Rh [Fm$\bar{3}$m], freestanding (100) thin film (t = 2.28 nm), number of atomic layers N = 12
functional: RPBE on rescaled r2SCAN geometries
remark: this method missed its lab check on elements' work functions
Φ: 4.89 eV

bare W(110), inhibitor layer of butylphosphonic acid (bound by BuPO3H2 → PC4H10O3* + ½ H2), 1.48 nm² cell, 0.7 molecules per nm²
functional: r2SCAN+rVV10
workfunction: 4.17 eV